DFT results

Task: estimate the DFT-HSE06 result for the (11-1) facet of Ag2Al2Te3S (space group C2) (outermost layer Ag, subsurface Te, from the bulk band edges).
Answer: CBM depth below vacuum 3.77 eV

Q: What does r²SCAN+U give for the (100) facet of Ba3Ti4O9 (space group C2) (outermost layer O, subsurface BaO, from the bulk band edges)?
A: The CBM depth below vacuum is 1.11 eV.

Q: What does DFT-r2SCAN give for the (001) facet of CaP7 (space group P21/c) (outermost layer CaP, subsurface 2 P, from the bulk band edges)?
A: The CBM depth below vacuum is 3.55 eV.

Q: What does r²SCAN+rVV10 give for the (100) surface of C12H12BN8Tl (space group P-1) (ending in Tl over H, from the bulk band edges)?
A: The CBM depth below vacuum is 1.32 eV.

Task: estimate the r²SCAN+U result for the (10-11) facet of Na2Mn3Cl8 (space group R-3m) (outermost layer Cl, subsurface Cl and 2 Mn, from the bulk band edges).
Answer: CBM depth below vacuum 2.94 eV

Q: What does DFT-r2SCAN give for the (001) facet of Ba5Nb2O9(O2) (space group C2/c) (outermost layer half a plane of O, subsurface Ba, from the bulk band edges)?
A: The CBM depth below vacuum is -0.09 eV.

Task: estimate the DFT-HSE06 result for the (10-10) facet of hexagonal gadolinium indate (outermost layer O, subsurface GdInO, O and GdInO3, from the bulk band edges).
Answer: CBM depth below vacuum 2.67 eV

Q: What does DFT-HSE06 give for the (010) facet of Sc2Te3 (scandium sesquitelluride) (space group Immm) (outermost layer Sc2Te3, subsurface Sc2Te3, from the bulk band edges)?
A: The CBM depth below vacuum is 4.28 eV.

Task: estimate the DFT-HSE06 result for the (110) facet of kesterite CZGeSe (outermost layer CuZnSe2, subsurface CuGeSe2, from the bulk band edges).
Answer: CBM depth below vacuum 5.24 eV

Task: estimate the DFT-r2SCAN result for the (101) facet of CuIrSiS4 (space group Imma) (outermost layer Cu, subsurface 3 S, from the bulk band edges).
Answer: CBM depth below vacuum 4.80 eV

Task: estimate the DFT-r2SCAN result for the (100) facet of Cd2BeO3 (space group Cmc21) (outermost layer BeO, subsurface O, from the bulk band edges).
Answer: CBM depth below vacuum 5.61 eV

Q: What does DFT-HSE06 give for the (001) facet of ivsite (Na3(HSO4)(SO4)) (outermost layer O, subsurface Na (out of NaO), O (out of NaO) and SO, from the bulk band edges)?
A: The CBM depth below vacuum is 0.28 eV.

Q: What does DFT-HSE06 give for the (100) facet of Ba2Sn3O8 (space group C2/m) (outermost layer Ba, subsurface O, from the bulk band edges)?
A: The CBM depth below vacuum is 0.07 eV.

Task: estimate the DFT-r2SCAN result for the (001) surface of BaSrTa2O7 (space group Immm) (ending in Ba over 2 O, from the bulk band edges).
Answer: CBM depth below vacuum 1.68 eV

Q: What does DFT-HSE06 give for the (010) facet of Li2MgBr4 (space group Cmmm) (outermost layer MgBr2, subsurface Br, from the bulk band edges)?
A: The CBM depth below vacuum is 1.80 eV.

Q: What does DFT-HSE06 give for the (010) facet of YNbO2(SeO3)2 (space group Cmce) (outermost layer half a plane of O, subsurface O, from the bulk band edges)?
A: The CBM depth below vacuum is 4.02 eV.

Task: estimate the DFT-HSE06 result for the (20-1) surface of Ba3V4O13 (space group C2/c) (ending in O over O and VO3, from the bulk band edges).
Answer: CBM depth below vacuum 3.97 eV

Q: What does DFT-HSE06 give for the (100) facet of perovskite sodium uranate(V) (outermost layer 2 O, subsurface NaO, from the bulk band edges)?
A: The CBM depth below vacuum is 2.08 eV.

Task: estimate the r²SCAN+rVV10 result for the (110) facet of BiF5 (bismuth(V) fluoride) (space group I4/m) (outermost layer F, subsurface F and BiF, from the bulk band edges).
Answer: CBM depth below vacuum 8.33 eV

Task: estimate the DFT-HSE06 result for the (100) facet of AuIn5Te8 (space group C2) (outermost layer 2 Te (out of InTe2), subsurface In (out of InTe2) and Te, from the bulk band edges).
Answer: CBM depth below vacuum 4.57 eV

Task: estimate the DFT-HSE06 result for the (010) facet of Na2MgCl4 (space group Pbam) (outermost layer Cl, subsurface Na, from the bulk band edges).
Answer: CBM depth below vacuum 1.41 eV

Q: What does DFT-r2SCAN give for the (001) facet of Ca2YW2O8(AsO4) (space group I41/a) (outermost layer 2 O, subsurface Ca, from the bulk band edges)?
A: The CBM depth below vacuum is 3.34 eV.

Task: estimate the DFT-HSE06 result for the (010) facet of BaGa2O4 (barium gallate) (space group Cmc21) (outermost layer O, subsurface 2 Ga, from the bulk band edges).
Answer: CBM depth below vacuum 3.05 eV

Q: What does DFT-HSE06 give for the (100) facet of Ag2CdSiSe2S2 (space group C2) (outermost layer half a plane of Ag, subsurface Se, from the bulk band edges)?
A: The CBM depth below vacuum is 3.80 eV.